DFT (r2SCAN) predicts that alpha-titanium has a crystallographic density Dx of 4.59 g cm⁻³, an energy relative to competing phases of 22 meV/atom, a cohesive energy per atom of 4.67 eV atom⁻¹ and a density of states at the Fermi level of 0.81 per eV per atom. In experiments on it, the density is 4.5 g/cm³ (wire) and the cohesive energy is 469.9 kJ/mol, or 4.87 eV per atom. DFT (r2SCAN) predicts that Ni4NdSr3 (space group R-3m, rhombohedral) has a crystallographic density Dx of 4.82 g cm⁻³, an energy relative to competing phases of 47 meV/atom and a density of states at the Fermi level of 0.69 per eV per atom. r2SCAN+rVV10 gives B2 RuV (space group Pm-3m, cubic) a crystallographic density Dx of 9.46 g cm⁻³, a cohesive energy per atom of 6.12 eV atom⁻¹ and a density of states at the Fermi level of 0.97 per eV per atom. r2SCAN+rVV10 gives InLa3B (space group Pm-3m, cubic) a crystallographic density Dx of 5.98 g cm⁻³, an energy relative to competing phases of 215 meV/atom, a cohesive energy per atom of 4.59 eV atom⁻¹ and a density of states at the Fermi level of 1.03 per eV per atom. DFT (r2SCAN) predicts that KTeO2F (space group P1, triclinic) has a crystallographic density Dx of 3.86 g cm⁻³, an energy relative to competing phases of 113 meV/atom and a cohesive energy per atom of 3.65 eV atom⁻¹. DFT (r2SCAN) predicts that Rh4P3Te5 (space group R3, rhombohedral) has a crystallographic density Dx of 8.03 g cm⁻³, an energy relative to competing phases of 78 meV/atom, a cohesive energy per atom of 4.10 eV atom⁻¹ and a density of states at the Fermi level of 0.44 per eV per atom. DFT (r2SCAN) gives Ga4Mn (space group Im-3m, cubic) (spin polarization neglected) a crystallographic density Dx of 6.57 g cm⁻³, a cohesive energy per atom of 3.00 eV atom⁻¹ and a density of states at the Fermi level of 0.75 per eV per atom. DFT (PBE) predicts that AuCuBa2 (space group Amm2, orthorhombic) has a crystallographic density Dx of 6.57 g cm⁻³, an energy relative to competing phases of 26 meV/atom, a cohesive energy per atom of 2.97 eV atom⁻¹ and a density of states at the Fermi level of 0.75 per eV per atom. DFT (r2SCAN) gives antifluorite diberyllium boride a crystallographic density Dx of 2.01 g cm⁻³, an energy relative to competing phases of 106 meV/atom, a cohesive energy per atom of 4.54 eV atom⁻¹ and a density of states at the Fermi level of 0.24 per eV per atom. In the lab, it shows a density of 1.89 g/cm³ (theoretical density). r2SCAN+D4 gives GeSe (space group R-3m) a crystallographic density Dx of 5.25 g cm⁻³. When GeSe (Pnma) is measured, the density is 5.6 g/cm³. r2SCAN+rVV10 gives Ac3SbSe3 (space group Cc, monoclinic) a crystallographic density Dx of 7.94 g cm⁻³, an energy relative to competing phases of 0 meV/atom and a cohesive energy per atom of 5.33 eV atom⁻¹. r2SCAN+D4 predicts that AlOBr (space group Pmmn) has a crystallographic density Dx of 4.12 g cm⁻³ and an energy relative to competing phases of 53 meV/atom. r2SCAN+rVV10 gives ZrKSe2F (space group P21/m, monoclinic) a crystallographic density Dx of 4.12 g cm⁻³, an energy relative to competing phases of -22 meV/atom and a cohesive energy per atom of 4.89 eV atom⁻¹. DFT (r2SCAN) predicts that Al3Os (space group P42/mnm, tetragonal) has a crystallographic density Dx of 6.40 g cm⁻³, an energy relative to competing phases of 64 meV/atom and a cohesive energy per atom of 5.18 eV atom⁻¹. DFT (r2SCAN) predicts that calcium hexafluoroplatinate(IV) (space group R-3, rhombohedral) has a crystallographic density Dx of 4.95 g cm⁻³, an energy relative to competing phases of -96 meV/atom and a cohesive energy per atom of 4.22 eV atom⁻¹. Measurements on it find a density of 4.86 g/cm³ (LiSbF6 type, powder). DFT (r2SCAN) predicts that Sn9Cu6Rh14 (space group C2/m, monoclinic) has a crystallographic density Dx of 10.75 g cm⁻³, an energy relative to competing phases of 27 meV/atom, a cohesive energy per atom of 4.78 eV atom⁻¹ and a density of states at the Fermi level of 0.45 per eV per atom. DFT (r2SCAN) gives SnCuIrZr (space group F-43m, cubic) a crystallographic density Dx of 11.43 g cm⁻³ and a cohesive energy per atom of 5.52 eV atom⁻¹. r2SCAN+rVV10 gives LiAsClF5 (space group P1) a crystallographic density Dx of 3.18 g cm⁻³, an energy relative to competing phases of 50 meV/atom and a cohesive energy per atom of 3.62 eV atom⁻¹. DFT (r2SCAN) gives PaY2PO4 (space group R-3m, rhombohedral) a crystallographic density Dx of 6.78 g cm⁻³, an energy relative to competing phases of 27 meV/atom and a cohesive energy per atom of 7.11 eV atom⁻¹. DFT (r2SCAN) predicts that Mg4P6N12S (space group I-43m) has a crystallographic density Dx of 2.82 g cm⁻³, an energy relative to competing phases of -98 meV/atom and a cohesive energy per atom of 4.83 eV atom⁻¹. DFT (r2SCAN) gives molybdenum hemicarbide (space group Pbcn, orthorhombic) a crystallographic density Dx of 9.09 g cm⁻³, a cohesive energy per atom of 6.42 eV atom⁻¹ and a density of states at the Fermi level of 0.515 per eV per atom. Experiment gives it a density of 9.18 g/cm³ (orthorhombic, 298 K). Experiment gives Mo2C (β, hexagonal, P63/mmc) a cohesive energy of 7.18 eV per atom (atomization energy from thermochemical data at 298 K). DFT (r2SCAN) gives CoFeP2 (space group Pmn21, orthorhombic) a crystallographic density Dx of 6.58 g cm⁻³, an energy relative to competing phases of 1 meV/atom, a cohesive energy per atom of 4.52 eV atom⁻¹ and a density of states at the Fermi level of 0.24 per eV per atom. r2SCAN+rVV10 predicts that Pt4LaRb (space group F-43m, cubic) has a crystallographic density Dx of 14.04 g cm⁻³, an energy relative to competing phases of 40 meV/atom, a cohesive energy per atom of 5.62 eV atom⁻¹ and a density of states at the Fermi level of 0.66 per eV per atom. DFT (r2SCAN) predicts that PbY3B (space group Pm-3m, cubic) has a crystallographic density Dx of 6.28 g cm⁻³, a cohesive energy per atom of 4.83 eV atom⁻¹ and a density of states at the Fermi level of 0.246 per eV per atom.